1. SrCO3 in R3m, +0.75% uniaxial strain along [0001]: DFT-PBEsol lowest optical phonon at the zone centre (negative if imaginary) 115.1 cm⁻¹
2. Ag1 Cu1 Li1 in P3m1, trigonal: SevenNet-l3i5 (machine-learned potential) lowest optical phonon at the zone centre (negative if imaginary) 76.64 cm⁻¹